CoVMoO6 (P42nm) | r2SCAN+rVV10 | density 5.41 g/cm³ | cohesive energy 5.77 eV/atom | states at Fermi level 0.202 per eV per atom
O₃PdSr₂ (Immm) | DFT (r2SCAN) | density 6.05 g/cm³ | energy above competing phases -44 meV/atom | cohesive energy 4.98 eV/atom [experiment: density 6.06 g/cm³ (X-ray density, X-ray powder diffraction)]
Fe₃MnO₁₂Y₄ (P2₁/c) | hybrid DFT (HSE06) | density 5.71 g/cm³
AlLi₂Mn₃O₈ (C2/m) | r2SCAN+U | density 4.08 g/cm³ | energy above competing phases 1 meV/atom
CoGa₄MnNi₃ (P4/mmm) | DFT (r2SCAN) | density 8.13 g/cm³ | energy above competing phases 123 meV/atom | cohesive energy 3.97 eV/atom | states at Fermi level 0.50 per eV per atom
hexagonal yttrium fluorosulfide | r2SCAN+D3 | density 3.96 g/cm³ | energy above competing phases 64 meV/atom [experiment: density 3.93 g/cm³ (hexagonal β, 293 K, directly measured, not X-ray, direct density measurement)]
B₄PtTi₃ (Pmmm) | DFT (PBE) | density 7.66 g/cm³ | energy above competing phases 34 meV/atom | cohesive energy 6.80 eV/atom | states at Fermi level 0.30 per eV per atom
Zr3Zn (Pm-3m) | DFT (r2SCAN) | density 6.87 g/cm³ | energy above competing phases 35 meV/atom | cohesive energy 4.76 eV/atom | states at Fermi level 0.72 per eV per atom
ILuMoO₇ (P-1) | r2SCAN+D4 | density 5.55 g/cm³
RbPbBrCl2 (P4/mbm) | r2SCAN+rVV10 | density 4.27 g/cm³ | energy above competing phases 41 meV/atom | cohesive energy 3.27 eV/atom
BBO (Pnnm) | DFT (r2SCAN) | density 4.45 g/cm³ | energy above competing phases -23 meV/atom | cohesive energy 6.58 eV/atom [experiment: BaB2O4 (β, R3c): density 3.849 g/cm³]
ditungsten trinitride (P6₃/mmc) | DFT (r2SCAN) | density 11.80 g/cm³ | energy above competing phases 376 meV/atom | cohesive energy 6.25 eV/atom | states at Fermi level 0.37 per eV per atom
Cr₃Cs₂NpO₁₂ (R3) | DFT (r2SCAN) | density 4.70 g/cm³ | energy above competing phases 59 meV/atom | cohesive energy 5.01 eV/atom
Al₃FePd₂Y₃ (P-62m) | DFT (r2SCAN) | density 5.80 g/cm³ | cohesive energy 4.68 eV/atom | states at Fermi level 0.601 per eV per atom
Gd₂P₄Y₃ (R-3m) | DFT (r2SCAN) | density 5.18 g/cm³ | energy above competing phases 23 meV/atom | cohesive energy 5.39 eV/atom | states at Fermi level 0.35 per eV per atom
Sc2CrBe3 (P63/mmc) | DFT (r2SCAN) | density 3.29 g/cm³ | energy above competing phases 176 meV/atom | cohesive energy 3.82 eV/atom | states at Fermi level 0.54 per eV per atom